Q: What does r²SCAN + spin-orbit coupling give for ScPaTe4 (C2/m)?
A: The spin-splitting energy ΔE (VB) is 0.00 meV, the spin-splitting parameter α of the valence band is 0.00 eV Å, the conduction-band spin splitting Δc is 0.00 meV and the SOC-induced spin-splitting parameter α (conduction band) is 0.00 eV Å.

Task: estimate the r²SCAN+rVV10 result for ScInCl4 (Pbcn).
Answer: distance to the convex hull 28 meV/atom, E_coh per atom 4.00 eV atom⁻¹ and density ρ 2.71 g/cm^3